1. hafnium diboride (P6/mmm, no. 191), Al$_\text{i}$ migration: DFT-r2SCAN (remark: not checked against measurements; may not be converged with the cell's size) transition-state solution energy of Al, highest saddle, vs. elemental bulk Al 13.62 eV